Simulation summary

## Ti3Cu (P4/mmm)
r²SCAN results
remark: doubtful: the average over energy may be far from the value at the Fermi level itself, and can even change the other way
density of states within about 0.4 eV of the Fermi energy: 0.965 states/eV per atom

## La2AgF8 (C2/m), Ba substituting for La, 1 in 6
MS1 results
density of states within about 0.4 eV of the Fermi energy: 0.215 states/eV per atom

## rhombohedral CoTeS₂ (No. 166)
PBEsol results
density of states within about 0.4 eV of the Fermi energy: 0.482 states/eV per atom
C11: 133.7 GPa
C12: 105.4 GPa
C13: 51.39 GPa
C33: 208.5 GPa
C44: -2.81 GPa

## Mo3ReS4Se4 (Imm2), W substituting for Mo (next to 4 S and 2 Se), 1 in 6
rVV10 results
remark: doubtful: the average over energy may be far from the value at the Fermi level itself, and can even change the other way
density of states within about 0.4 eV of the Fermi energy: 0.257 states/eV per atom

## tetragonal Hf₃TaRu₂ (No. 123)
vdW-DF2 results
density of states within about 0.4 eV of the Fermi energy: 0.638 states/eV per atom

## rhombohedral NaMo₆Se₈ (No. 148)
r²SCAN results
density of states within about 0.4 eV of the Fermi energy: 0.471 states/eV per atom

## orthorhombic Ti₃Pt₂Zn (No. 51)
HSE06 results
density of states within about 0.4 eV of the Fermi energy: 0.383 states/eV per atom
near-E_F spin polarization: 18.53 %

## hexagonal CaCu₂Zn₉ (No. 191), neutral interstitial Cu, 36-atom cell
r²SCAN results
density of states within about 0.4 eV of the Fermi energy: 0.230 states/eV per atom

## Pd2Te2SeS, B substituting for Se in a sheet, 1 in 4
LDA results
density of states within about 0.4 eV of the Fermi energy: 0.489 states/eV per atom

## 4Hb-TaSe₂
LDA results
density of states within about 0.4 eV of the Fermi energy: 0.563 states/eV per atom

## tetragonal Ti₂RhPtCu₂Al₂ (No. 115), neutral vacant Cu site (site 1 of 2), 32-atom cell
r²SCAN+SOC results
density of states within about 0.4 eV of the Fermi energy: 0.564 states/eV per atom

## rhombohedral Ti₃Ag₃S₈ (No. 166), substitutional Nb impurity at the Ti site, 1 in 6
HSE06 results
density of states within about 0.4 eV of the Fermi energy: 0.186 states/eV per atom

## rhombohedral Ca₄PdAu₂Ag (No. 166)
r²SCAN results
density of states within about 0.4 eV of the Fermi energy: 0.530 states/eV per atom

## Mg2La3Au3Sn (Amm2), Ga substituting for Mg, 1 in 8
PBEsol results
density of states within about 0.4 eV of the Fermi energy: 0.631 states/eV per atom

## alpha′-Ag₃In, substitutional Si impurity at the In site, 1 in 8
LDA results
remark: doubtful
density of states within about 0.4 eV of the Fermi energy: 0.331 states/eV per atom

## orthorhombic NbCoGe (No. 62)
r²SCAN results
density of states within about 0.4 eV of the Fermi energy: 0.538 states/eV per atom